Computed values

When Pt<sub>2</sub>CuZn (space group Pmm2) is calculated with GGA-PBEsol, the Poisson's ratio (Hill average) is 0.381, the longitudinal speed of sound in a polycrystal is 4.235 km/s, the transverse speed of sound in a polycrystal is 1.856 km/s and the elastic Debye temperature is 260.4 K.